First-principles data

Formula & System & Method & Remark & Ga 1s binding energy shift without final-state effects, relative to the Ga average in the defect-free film [eV] & Change in the atom's initial-state Ga 1s binding energy on introducing the defect [eV] \\
\hline
InGaZnO$_{4}$ (amorphous, low density, 5.53 g/cm³) & Ga atom (bonded to 4 O; 3.76 Å from the defect) at an O vacancy holding one H (charge +1; as H on metal; the missing O was bonded to 2 In and 1 Zn; nearest metals In at 2.1 Å, In at 2.1 Å, Zn at 2.7 Å, Zn at 3.6 Å and Zn at 3.6 Å) & r2SCAN meta-GGA & not checked against measurements; a learned potential made the glass; without the cell's charged background, about 0.2 eV higher per unit of positive charge; with the core hole its sign may differ & -0.29 & 0.02 \\